Calculated properties

tungstenite (S$_{2}$W) (P6$_{3}$/mmc, No. 194), substitutional gadolinium on the tungsten site
functional: G0W0 from r2SCAN + r2SCAN+rVV10 relaxation energies
remark: the carriers may be the host's own; not converged with the cell's size; a doubtful quasiparticle; not checked against measurements; 4f levels left out
acceptor ionization energy (0/−): 0.20 eV

monoclinic HfO2 (P21/c), Se on O's site, on the O site with 3 Hf neighbours at a mean 2.08 Å, net spin 0 μB at charge +2 and 1 μB at charge +1
functional: r2SCAN meta-GGA
remark: it has rearranged away from the named sites; one charge is never the lowest (negative U); this method missed its lab check
(2+/+) double donor level above the valence band: 1.67 eV
(2+/+) double donor level below the conduction band: 2.92 eV